DFT results

r2SCAN+U run on CaFe2O4 (C2/c) finished: density = 4.18 g/cm³, energy above competing phases = 58 meV/atom [experiment: CaFe2O4 (Pnma): density 4.68 g/cm³]
r2SCAN run on Bi2SmLi3 (P-3m1) finished: density = 7.01 g/cm³, energy above competing phases = -21 meV/atom, states at Fermi level = 0.02 per eV per atom
r2SCAN run on Cs2TlBiBr6 (Fm-3m) finished: density = 4.51 g/cm³, energy above competing phases = 13 meV/atom, cohesive energy = 2.76 eV/atom
r2SCAN+rVV10 run on P3N3Br8 (Cm) finished: density = 3.27 g/cm³, energy above competing phases = 58 meV/atom, cohesive energy = 2.95 eV/atom